Simulation summary

Calculations on interstitial O near the interface of amorphous SiO2 on amorphous InGaZnO4 (model 2) (6.3 Å into the amorphous InGaZnO4 from interface 2, bonded to 1 Ga + 1 In + 1 Zn at charge +2, bonded to 1 Ga + 1 In + 1 Zn at charge -2) with r2SCAN (remark: one site in one model; the glass itself may hold the carrier; the defect moves or rebonds away from this site; the same calculation in HSE06 missed its lab check) yield a thermodynamic charge-state transition energy (+1/0) measured from the valence band top of amorphous InGaZnO4 of 0.17 eV.
Calculations on Zn-on-Hf substitutional defect near the amorphous HfO2/amorphous InGaZnO4 heterointerface (z = 2.6 Å into a-HfO2 (z = 0 at interface 2), bonding neighbors: 6 O) with HSE06 (remark: one site in one model; a metastable level; this method missed its lab check) yield a thermodynamic charge-state transition energy (-1/-2) measured from the valence band top of amorphous InGaZnO4 of 1.45 eV, a thermodynamic transition level (-1/-2), energy below the conduction band minimum of amorphous InGaZnO4 of 1.18 eV, a thermodynamic charge-state transition energy (-1/-2) measured from the valence band top of amorphous HfO2 of 0.99 eV and a thermodynamic transition level (-1/-2), energy below the conduction band minimum of amorphous HfO2 of 4.57 eV.
With HSE06, we obtain for N-on-O substitutional defect near the amorphous Al2O3/amorphous InGaZnO4 heterointerface (6.6 Å from interface 2 on the amorphous InGaZnO4 side) (remark: one site in one model; one charge is only metastable; the glass itself may hold the carrier; includes a wider rearrangement of the stack; an unsure charge correction; this method missed its lab check) a thermodynamic charge-state transition energy (+4/+3) measured from the valence band top of amorphous InGaZnO4 of 2.74 eV.